[ωB97M-V/SMD//B3LYP-D4 with no outer waters] [Cd(C2O4)2(H2O)2]2− in water, distorted octahedral, singlet, ligand bound by 4 carboxyl O; ligand, in any protonation state: oxalate: lowest Wiberg bond order from Cd to the ligand's carboxyl O = 0.11, highest Wiberg bond order from Cd to the ligand's carboxyl O = 0.12, lowest Wiberg bond order from Cd to water = 0.08, highest Wiberg bond order from Cd to water = 0.09